Simulation summary

Compound	Symmetry	Method	Mean density of states in a window of roughly ±0.4 eV centred on EF [states/eV per atom]	Spin polarisation of the electronic states near the Fermi level [%]	Maximum local spin moment [Bohr magnetons]
LiMn2O4 (lithium manganese oxide)	Fd-3m	r²SCAN	0.306	-76.58	2.414